First-principles data

formula & symmetry & functional & theoretical band gap [eV] \\
\hline
Na$_{2}$Al$_{2}$Si$_{3}$O$_{10}$ & No. 2 & an optimally tuned hybrid & 8.8 \\